Simulation summary

According to RPBE, ScTi2N2 (01-15) in R-3m, rhombohedral (remark: on (01−15), next to Ti) has a ΔE‡(N2* dissociation, RPBE) of 0.51 eV, a transition-state energy ETS for dissociative adsorption of N2 with the RPBE functional of -1.726 eV and an E_ads(dissociated N2, adjacent fragments, RPBE) of -4.50 eV.